[rev-vdW-DF2] Ru(CO)4 adsorbed on the CH3CH(CH2)CH3-precovered Al-terminated RuAl(100) surface (1.9 CH3CH(CH2)CH3/nm²), surface cell area 1.07 nm² (remark: an adsorbed state may be short-lived; it may split as it lands): q_Bader(ads) = -2.30 e, ΔWF on adsorption = 0.78 eV, highest harmonic vibrational frequency of the adsorbate = 1987 cm⁻¹
[r2SCAN with HSE06 band edges] ordered Mg0.25Zn0.75Se (space group P-43m, #215), P_Se, atomically ordered alloy, growth limit most favourable to defect formation, phosphorus and selenium chemical potentials of -0.4 and -1.5 eV, respectively, measured from the elements (remark: not checked against measurements): formation energy E_f of the defect with charge +3 for a Fermi level at the top of the valence band = 1.45 eV, formation energy E_f of the defect with charge +2 for a Fermi level at the top of the valence band = 1.13 eV, formation energy E_f of the defect with charge +1 for a Fermi level at the top of the valence band = 1.14 eV, formation energy E_f of the defect with charge -1 for a Fermi level at the top of the valence band = 2.11 eV, energy of defect formation with the Fermi level at the gap centre = 0.79 eV
[HSE06-D3(BJ)//r2SCAN+rVV10] clean GaAs(001)-c(4×4)α, reaction H2O(g) → OH* + H* (dissociative adsorption; OH goes to the Ga atom and H to the As atom) at the two atoms of one dimer (bare Ga and bare As), the dimer is the middle one of its block, 1.28 nm² cell (remark: not checked against measurements): pre-reaction adsorption energy, negative when bound = -0.68 eV, product energy referenced to the separated reactants = -0.26 eV
[rev-vdW-DF2] amorphous InGaZnO4 with a surface OH density of 6.9 nm⁻², band of the bend of OH bonded to Ga (mixed with the bend of OH bonded to two Zn; one mode per cell) at the reacting site before the step O-AlCl2* + H2O → O-AlCl(OH)* + HCl (earlier: AlCl3 monomer binds at O-H and loses Cl as HCl), cell area 1.2 nm² (remark: such values missed their lab check in r2SCAN+rVV10; one small patch, and a learned potential made the glass): harmonic vibrational wavenumber ν̃ = 817 cm⁻¹
[RPBE on rescaled r2SCAN geometries] Ni2Al3 (space group P-3m1, #164), one Br atom captured by the Ni monovacancy, Br uptake from HBr with H2 evolution, at a site bordered by 7 Al, counting the cost of creating the vacancy by moving one Ni to its elemental phase (remark: not checked against measurements): E_sol (no ZPE) = 4.36 eV, solution energy including r2SCAN zero-point energy = 4.37 eV
[r2SCAN] amorphous In-Ga-O with In:Ga = 1:2, interstitial H (charge -1; with two electrons trapped on metals) (remark: not checked against measurements; a learned potential made the glass; without the cell's charged background, about 0.2 eV higher per unit of positive charge; with the core hole its sign may differ; some sites may ionize in a larger cell; some sites aren't minima in HSE06; most sites include a lasting rearrangement of the glass; most sites are probably less stable than at charge +1): initial-state O 1s BE shift (avg. over non-OH O within 4 Å of the defect vs. same atoms without it, avg. of 33 sites) = -0.03 eV, initial-state O 1s binding energy shift (averaged over non-hydroxyl O within 4 Å of the defect, relative to the same atoms in the defect-free structure, minimum of 33 sites) = -0.24 eV, maximum over 33 defect sites of the mean initial-state O 1s core-level binding-energy shift of non-hydroxyl O atoms within 4 Å of the defect, relative to the same atoms without the defect = 0.21 eV
[r2SCAN on r2SCAN+rVV10 geometries] clean Si-Co-Si trilayer-terminated CoSi2(111), surface Si atom (bonded to 3 Co and 3 Si, and to N of the adsorbate; level with the adsorbate-free surface's top heavy atom) beside intact adsorbed HNEtMe, θ = 0.91 nm⁻²: Bader effective charge of silicon in the ground state = 0.88 e, QTAIM charge of Si in the presence of the core hole, including the hole's charge = 0.02 e
[r2SCAN+rVV10] β-Si3N4(0001) with a mixed termination of 6.0 NH2 nm⁻² and 6.0 NH nm⁻², etch step (*N)2(*NH)Sn(NH2) + HF(g) → (*N)2(*NH)SnF + NH3(g) (HF replacing NH2; Sn in place of the reacting Si atom), 1.50 nm² surface cell (remark: this method missed its lab check on barriers): intrinsic activation barrier (referenced to the adsorbed reactants) = 0.27 eV, transition state energy E_TS referenced to the free reactants = -0.63 eV, activation barrier in the backward direction from an intermediate = 0.34 eV
[DD-PBE0 + transition-state theory with r2SCAN prefactors] interstitial Cl in amorphous In-Ga-Zn oxide (In:Ga:Zn = 4:1:1), mean over sites (remark: a learned potential made the glass; not checked against measurements; a lower hop is often missed; one hop doesn't show how mobile it is): lg of the lowest-barrier Cl migration-hop rate in s⁻¹, charge -1, at 100 °C = -8.9, lg of the lowest-barrier Cl migration-hop rate in s⁻¹, charge -1, at 250 °C = -2.5, lg of the lowest-barrier Cl migration-hop rate in s⁻¹, charge -1, at 400 °C = 1.0
[r2SCAN] S on Si's site with added H near the interface of pseudomorphic Si0.75Ge0.25 on Si(001), 3.3 Å from interface 1 on the Si0.75Ge0.25 side (remark: one site in one model; not checked against measurements): passivation energy ΔE_pass w.r.t. molecular H2 at E_F − E_VBM = E_g/2 in Si0.75Ge0.25 (< 0 if exothermic) = -0.20 eV
[HSE06] α-Al2O3 (space group R-3c), Nb on Al's site, charge 0, spin 1, about C3 symmetry, nucleus: Al with 6 O at 1.82 to 1.99 Å, 3.24 Å from the atom with the most spin, mean of 3 alike (remark: the isotropic part lacks core polarization): a_iso(²⁷Al) = 7.90 MHz, ²⁷Al anisotropic hyperfine constant b (A∥ = a + 2b) = 0.67 MHz
[r2SCAN with HSE06 band edges] cubic SrTiO3 (space group Pm-3m), Li on Sr's site (remark: the host's gap is unsure; the carriers probably lie mostly on the host's atoms; this method missed its lab check): charge-state transition level (+/-) referenced to the VBM = 0.62 eV
[r2SCAN] Sn-alloyed polar Pca2₁ ZrO2 with Sn on 6.25% of cation sites, epitaxial constraint: polar phase (001), biaxial strain 0%, orientation of lowest energy for this phase, 1 SQS, Zr30Sn2O64 (remark: not checked against measurements): shortest lattice parameter of the pseudocubic cell = 5.068 Å, length of the middle pseudocubic axis = 5.100 Å, longest cell edge in the pseudocubic setting = 5.297 Å
[LAK on r2SCAN geometries] a-In–Ga–Zn–O with cation ratio In:Ga:Zn = 3:2:1, Ga atom (neighbours O at 1.80, 1.81, 1.91 and 2.08 Å; nearest metal Ga at 3.08 Å; 2.22 Å from the defect) at an O vacancy (charge +2; the missing O was bonded to 1 In, 1 Ga and 1 Zn; nearest metals Ga at 2.2 Å, In at 2.5 Å, Zn at 2.6 Å, In at 3.1 Å and Ga at 3.5 Å) (remark: such values missed their lab check; a learned potential made the glass): ⁷¹Ga quadrupole coupling C_Q (eQV_zz/h) = 38.3 MHz, η_Q = 0.80
[LAK on r2SCAN geometries] amorphous Ga-Zn-O with Ga:Zn = 1:1, O atom (bonded to 2 Ga and 1 Zn; to 1 Ga and 2 Zn without the defect; 3.74 Å from the defect) at interstitial H (charge -1; as a hydroxyl; nearest metals Zn at 2.4 Å, Ga at 2.5 Å, Ga at 2.6 Å, Zn at 2.7 Å and Ga at 3.0 Å) (remark: such values missed their lab check; a learned potential made the glass; metals trap two of the electrons; includes a lasting rearrangement of the glass): ¹⁷O C_Q = 2.99 MHz
[HSE06-D3(BJ) on r2SCAN+rVV10 geometries] one HF molecule on free-standing graphene with a trivacancy (remark: r2SCAN+rVV10 missed its lab check on the few such cases measured; bonds of the sheet break open; one such state, which may not be the lowest): E(dissociated, chemisorbed) − E(free gas + sheet) = -2.23 eV